Calculated properties

Q: What does HSE give for MgCdSTe (Pmm2) (-3% biaxial strain in the (001) plane)?
A: The calculated minimum direct band gap is 1.826 eV.

Q: What does OFR2 give for GaAgSTe (Cc)?
A: The calculated minimum direct band gap is 0.775 eV.

Q: What does DD-RSH-CAM give for AlB$_{3}$N$_{4}$ (P$\bar{4}$m2) (+1.5% [110] uniaxial strain)?
A: The calculated minimum direct band gap is 5.585 eV.

Task: estimate the PBEsol0 result for Cu$_{2}$SrSe$_{2}$ (I4/mmm) (in the SrCu$_{2}$S$_{2}$ lattice).
Answer: calculated minimum direct band gap 2.035 eV

Q: What does r²SCAN+rVV10 give for SrAu2GeS2Se2 (C2)?
A: The calculated minimum direct band gap is 1.162 eV.

Q: What does GGA-PBEsol give for Zn$_{3}$MgSSe$_{3}$ (Cm)?
A: The calculated minimum direct band gap is 1.580 eV.

Task: estimate the HSE result for pyrochlore lutetium titanate ((001)-plane biaxial strain: +1%, cell clamped out of plane).
Answer: calculated minimum direct band gap 4.284 eV

Experiment gives SbSI (phase not stated) a smallest direct gap of 2.03 eV (thermoabsorption).
Q: What does DSH give for SbSI (C2/m)?
A: The calculated minimum direct band gap is 2.315 eV.

Q: What does DD-r²SCANH give for monochlorosilane (Cmc2$_{1}$) (at 4 gigapascals)?
A: The calculated minimum direct band gap is 8.213 eV.

Task: estimate the r²SCAN result for CdBe$_{4}$Te$_{5}$ (I$\bar{4}$m2).
Answer: calculated minimum direct band gap 2.174 eV

Q: What does HSE give for YNa$_{2}$CsCl$_{6}$ (R3)?
A: The calculated minimum direct band gap is 6.681 eV.

Task: estimate the DD-r²SCANH+SOC result for GeBi$_{4}$STe$_{6}$ (P$\bar{3}$m1) (remark: doubtful: the gap is so narrow that the bands may be crossed or inverted).
Answer: calculated minimum direct band gap 0.055 eV